First-principles data

At the r2SCAN level, C on Ge's site next to interstitial F in diamond-cubic Ge in Fd-3m (at the measured lattice, charge -1) shows a Bader partial charge q on one germanium atom lying 1.6 Å from the defect center of 0.61 e, a Bader partial charge q on one germanium atom lying 1.7 Å from the defect center of 0.56 e, a mean Bader charge per atom for 2 Ge atoms lying 3.0 Å from the defect center of 0.35 e, a mean Bader charge per atom for 4 Ge atoms lying 3.2 Å from the defect center of 0.03 e, a mean Bader charge per atom for 2 Ge atoms lying 3.6 Å from the defect center of 0.10 e and a mean Bader charge per atom for 2 Ge atoms lying 4.1 Å from the defect center of -0.04 e.